Simulation summary

- diamond cubic Si in Fd-3m, Co on Si's site, charge -2, spin 3/2, about Td symmetry, nucleus: Si with 4 Si at 2.35 to 2.36 Å, 7.71 Å from the atom with the most spin, mean of 12 alike: PBEsol on HSE06 geometries (remark: sensitive to the k-mesh; the isotropic part lacks core polarization) ²⁹Si a_iso -1.99 MHz, b(²⁹Si) (A∥ = a + 2b) -0.50 MHz